Computed values

With rev-vdW-DF2//PBE0-D3(BJ), we obtain for the gas-phase reaction RhF6 → RhF4 + F2 (remark: not checked against measurements) an enthalpy change for the reaction at 298 K of 295.4 kJ mol⁻¹.
With r²SCAN-D4//PBE0-D3(BJ), we obtain for the gas-phase reaction CH3Cl → CH3 + Cl an enthalpy change for the reaction at 298 K of 334.4 kJ mol⁻¹.
Calculations on the gas-phase reaction CH3NHCHCH2 → CH2CHNH + CH3 with ωB97M(2)//PBE0-D3(BJ) yield an enthalpy change for the reaction at 298 K of 304.8 kJ mol⁻¹.
With optB88-vdW//PBE0-D3(BJ), we obtain for the gas-phase reaction Cu(hfac)(vtms) → Cu(vtms) + hfac (hfac: hexafluoroacetylacetonate, vtms: vinyltrimethylsilane, SiC5H12) (remark: not checked against measurements) an enthalpy change for the reaction at 298 K of 485.7 kJ mol⁻¹.
Calculations on the gas-phase abstraction Pt(MeCp)(CH3)3 + H → Pt(cyclo[C(CH2)CHCHCHCH])(CH3)3 + H2 with PW6B95-D3(BJ)//ωB97X-D3(BJ) (remark: the same calculation in ωB97M-V missed its lab check on transition metals' reaction enthalpies) yield a molar reaction enthalpy Δ_rH at T = 298 K of -53.9 kJ mol⁻¹.
With ωB97M(2)//PBE0-D3(BJ), we obtain for the gas-phase reaction CH3NCHC(CH2)OH → CH2C(OH)CHN + CH3 an enthalpy change for the reaction at 298 K of 341.1 kJ mol⁻¹.
With PW6B95-D3(BJ)//ωB97X-D3(BJ), we obtain for the gas-phase abstraction Cu(iPr-amd) + CH3 → Cu(CH3CH(CH3)NC(CH3)NC(CH3)CH3) + CH4 (iPr-amd: N,N'-diisopropylacetamidinate) (remark: the same calculation in ωB97M-V missed its lab check on transition metals' reaction enthalpies) a molar reaction enthalpy Δ_rH at T = 298 K of -113.4 kJ mol⁻¹.
Calculations on the gas-phase reaction SiO → O + Si with optB88-vdW//PBE0-D3(BJ) (remark: not checked against measurements) yield an enthalpy change for the reaction at 298 K of 815.9 kJ mol⁻¹.